Calculated properties

hybrid DFT (HSE06) run on triclinic La11O26V4 (space group P-1) finished: mean electron mass = 23.00 electron masses
DFT (r2SCAN) run on rhombohedral Cs2F12TlZn3 (space group R-3m) finished: bulk modulus = 51 GPa
DFT (r2SCAN) run on TmMn12 (space group I-4m2) finished: net moment without 4f moments = 0.00 μB per formula unit
r2SCAN+rVV10 run on triclinic C7H8O2S (space group P-1) finished: elastic constant (C11) = 30.4 GPa, elastic constant (C12) = 6.3 GPa, elastic constant (C13) = 10.2 GPa, elastic constant (C22) = 19.1 GPa, elastic constant (C23) = 12.1 GPa, elastic constant (C33) = 23.4 GPa